First-principles data

Formula & Space group & Theory & Shear modulus μ [GPa] & Tensile modulus [GPa] \\
\hline
ordered Mg$_{0.4}$Zn$_{0.6}$ & Cmce & DFT-r2SCAN & 39 & 97 \\
LaCu2Si2 & I4/mmm & DFT-r2SCAN & 73 & 180 \\
PtSbI & Pmmn & r2SCAN+rVV10 & 19 & 47 \\
Ca$_7$Al$_3$N$_2$ & Cmmm & DFT-r2SCAN & 37 & 88 \\
ZnHf$_6$N$_3$ & P2$_1$/m & DFT-r2SCAN & 94 & 237 \\
Tl$_{16}$Hg$_7$WTe$_{16}$ & P1 & DFT-r2SCAN & 6 & 15 \\
Pb4TiO10 & P-1 & DFT-r2SCAN & 64 & 168 \\
actinium nitride & P6$_3$mc & r2SCAN+rVV10 & 17 & 47 \\
Ti$_2$WHg & P4/mmm & DFT-r2SCAN & 57 & 153 \\
Pr$_9$In$_3$N$_2$ & P$\bar{3}$m1 & DFT-r2SCAN & 34 & 85 \\
L11 PdPt & - & DFT-r2SCAN & 58 & 160 \\
Nd2BC & C2/m & r2SCAN+D4 & 26 & 66 \\
Sc$_2$NbB$_6$ & P6/mmm & DFT-r2SCAN & 239 & 533 \\
A15 Mo$_3$Ga & Pm$\bar{3}$n & DFT-r2SCAN & 127 & 325 \\
ordered Ta$_{0.5}$Nb$_{0.5}$S$_2$ & Pmmn & r2SCAN+D4 & 31 & 76 \\
Na$_2$AgIn$_3$ & Cm & r2SCAN+rVV10 & 13 & 33 \\